Computed values

According to DFT-r2SCAN, B2S3 (Cmc21) has a static permittivity of 8.
At the DFT-r2SCAN level, CsKSn2O3 (C2) (on the lattice of CsKPb2O3) shows a static permittivity of 10.
According to DFT-PBEsol, Cd4BeS5 (I-4) (at 2 GPa) has a static permittivity of 9.
According to DFT-r2SCAN, β-dialuminium titanium pentaoxide (Cmcm) has a static permittivity of 14.
According to DFT-PBEsol, Cs2AsBr5 (I4mm) has a static permittivity of 7.
At the DFT-PBEsol level, OsBa2O6 (P-3m1) shows a static permittivity of 25.
According to DFT-r2SCAN, Ti3N2O3 (Cmcm) has a static permittivity of 40.
According to DFT-PBEsol, AlGa3PAs3 (Pmm2) (ε_biax = -3% in the (001) plane) (remark: doubtful) has a static permittivity of 14.
At the DFT-r2SCAN level, GaInLi2Se4 (I-4) (+3% strain along [001], no Poisson relaxation) shows a static permittivity of 8.
At the DFT-PBEsol level, ordered Mg0.5Hg0.5Te (I-42d) (remark: doubtful) shows a static permittivity of 14.
At the DFT-r2SCAN level, CdZnS2 (Pmn21) shows a static permittivity of 9.
According to DFT-r2SCAN, Cd2PbO4 (C2/m) (remark: doubtful) has a static permittivity of 17.
At the DFT-PBEsol level, ordered Cs0.25Rb0.75O (C2) shows a static permittivity of 7.
At the DFT-PBEsol level, CdSnGeZnSe4 (Pm) (remark: doubtful) shows a static permittivity of 23.
At the DFT-PBEsol level, zinc titanium nitride (I-42d) shows a static permittivity of 15.
According to DFT-PBEsol, BaAl2S4 (I422) has a static permittivity of 9.
At the DFT-PBEsol level, wolframite-type indium orthovanadate (P2/c) (ε_biax = +0.75% in the (100) plane) shows a static permittivity of 32.
According to DFT-r2SCAN, digallium pentatelluride (I4/m) has a static permittivity of 22.
At the DFT-PBEsol level, HgLiFrSe2 (I-4m2) (remark: doubtful) shows a static permittivity of 14.
According to DFT-PBEsol, Ca4AsSeSCl (I-4m2) (+1% uniaxial strain along [100], other dimensions held) (remark: doubtful) has a static permittivity of 13.
In experiments on unstrained SiC (3C, F-43m), the static permittivity is 10. According to DFT-r2SCAN, beta-carborundum (under +1.5% shear between [110] and [001]) has a static permittivity of 10.
According to DFT-PBEsol, sodium bismuth disulfide (R3m) has a static permittivity of 35.
According to DFT-PBEsol, AlGa4In2N7 (Imm2) (remark: doubtful) has a static permittivity of 12.
At the r2SCAN+D3(BJ) level, ReNa3O4 (I-42m) shows a static permittivity of 8.